LAK on r2SCAN geometries gives an In atom (bonded to 5 O; to 4 O without the defect; 3.71 Å from the defect) at an O vacancy holding one H (charge -1; as H on metal; the missing O was bonded to 2 In and 1 Ga; nearest metals In at 1.4 Å, In at 1.9 Å, Ga at 2.2 Å, In at 3.4 Å and In at 3.4 Å) in amorphous In-Ga mixed oxide with a molar In-to-Ga ratio of 2:1 (remark: such values missed their lab check, which had only other elements; a learned potential made the glass; metals trap two of the electrons, and in HSE06 such forms are almost never as stable as charge +1) a nuclear quadrupole interaction constant C_Q(¹¹⁵In) of 223 MHz. HSE06 on r2SCAN geometries predicts that an In atom (bonded to 5 O; 3.31 Å from the defect) at an O vacancy (charge +2; the missing O was bonded to 1 In and 2 Ga; nearest metals In at 2.1 Å, Ga at 2.6 Å, Ga at 2.6 Å, In at 3.3 Å and Zn at 3.4 Å) in amorphous InGaZnO4 with a low mass density of 5.53 g cm⁻³ (remark: such values missed their lab check, which had only other elements; a learned potential made the glass) has a nuclear quadrupole interaction constant C_Q(¹¹⁵In) of 347 MHz. LAK on r2SCAN geometries gives an In atom (bonded to 5 O; 2.67 Å from the defect) at interstitial H (charge +1; as a hydroxyl; nearest metals Ga at 2.4 Å, In at 2.7 Å, Ga at 2.8 Å, In at 2.9 Å and In at 3.1 Å) in amorphous In-Ga mixed oxide with a molar In-to-Ga ratio of 1:1 (remark: such values missed their lab check, which had only other elements; a learned potential made the glass; includes a lasting rearrangement of the glass) a nuclear quadrupole interaction constant C_Q(¹¹⁵In) of 216 MHz. r2SCAN with semicore states predicts that an In atom (bonded to 5 O at 2.09 to 2.19 Å) in non-crystalline In2O3 (defect-free quenched configuration #3) (remark: such values missed their lab check, which had only other elements; a learned potential made the glass) has a nuclear quadrupole interaction constant C_Q(¹¹⁵In) of 152 MHz. LAK on r2SCAN geometries gives an In atom (bonded to 6 O; 3.73 Å from the defect) at an O vacancy (charge 0; the missing O was bonded to 2 In and 2 Zn; nearest metals In at 1.8 Å, Zn at 2.0 Å, Zn at 2.1 Å, In at 2.4 Å and Zn at 3.2 Å) in amorphous 3:1:1 indium-gallium-zinc oxide (remark: such values missed their lab check, which had only other elements; a learned potential made the glass) a nuclear quadrupole interaction constant C_Q(¹¹⁵In) of -266 MHz. LAK on r2SCAN geometries predicts that an In atom (bonded to 5 O; to 4 O without the defect; 3.99 Å from the defect) at an O vacancy holding one H (charge -1; as H on metal; the missing O was bonded to 3 In and 1 Zn; nearest metals Zn at 1.7 Å, In at 2.1 Å, In at 2.4 Å, In at 2.5 Å and In at 3.5 Å) in amorphous 3:1:2 indium-gallium-zinc oxide (remark: such values missed their lab check, which had only other elements; a learned potential made the glass; it may ionize in a larger cell; metals trap two of the electrons, and in HSE06 such forms are almost never as stable as charge +1) has a nuclear quadrupole interaction constant C_Q(¹¹⁵In) of -205 MHz. r2SCAN meta-GGA predicts that an In atom (bonded to 5 O at 2.08 to 2.20 Å) in amorphous 4:2:3 indium-gallium-zinc oxide (defect-free quenched configuration #1) (remark: such values missed their lab check, which had only other elements; a learned potential made the glass) has a nuclear quadrupole interaction constant C_Q(¹¹⁵In) of 115 MHz and a quadrupole asymmetry parameter η of 0.61. r2SCAN with semicore states gives an In atom (bonded to 4 O at 2.02 to 2.12 Å) in amorphous In-Ga-Zn oxide (In:Ga:Zn = 4:1:1) (defect-free, quenched sample 1) (remark: such values missed their lab check, which had only other elements; a learned potential made the glass) a nuclear quadrupole interaction constant C_Q(¹¹⁵In) of 219 MHz. r2SCAN meta-GGA gives an In atom (with a share of the trapped electrons; neighbours O at 2.11, 2.21, 2.27 and 2.27 Å; nearest metal Ga at 2.58 Å; 4.55 Å from the defect) at interstitial H (charge -1; as a hydroxyl; nearest metals Zn at 2.4 Å, Ga at 2.5 Å, In at 2.5 Å, In at 3.0 Å and Ga at 3.2 Å) in amorphous 2:2:1 indium-gallium-zinc oxide (remark: such values missed their lab check, which had only other elements; a learned potential made the glass; it may ionize in a larger cell; metals trap two of the electrons, and in HSE06 such forms are almost never as stable as charge +1) a nuclear quadrupole interaction constant C_Q(¹¹⁵In) of -330 MHz and a quadrupole asymmetry parameter η of 0.49. LAK on r2SCAN geometries predicts that an In atom (bonded to 4 O at 1.99 to 2.21 Å) in amorphous In-Zn oxide (In:Zn = 1:1) (defect-free, quenched sample 1) (remark: such values missed their lab check, which had only other elements; a learned potential made the glass) has a nuclear quadrupole interaction constant C_Q(¹¹⁵In) of -436 MHz. HSE06 on r2SCAN geometries gives an In atom (bonded to 6 O; 2.92 Å from the defect) at an O vacancy holding two H (charge +2; as one H on metal and a hydroxyl; the missing O was bonded to 4 In; nearest metals In at 2.1 Å, In at 2.2 Å, In at 2.7 Å, In at 3.1 Å and In at 3.5 Å) in amorphous In-Zn mixed oxide with a molar In-to-Zn ratio of 2:1 (remark: such values missed their lab check, which had only other elements; a learned potential made the glass) a nuclear quadrupole interaction constant C_Q(¹¹⁵In) of -221 MHz. r2SCAN meta-GGA predicts that an In atom (bonded to 6 O at 2.05 to 2.51 Å) in amorphous In-Ga-Zn oxide (In:Ga:Zn = 2:1:1) (defect-free, quenched sample 2) (remark: such values missed their lab check, which had only other elements; a learned potential made the glass) has a nuclear quadrupole interaction constant C_Q(¹¹⁵In) of 419 MHz and a quadrupole asymmetry parameter η of 0.02.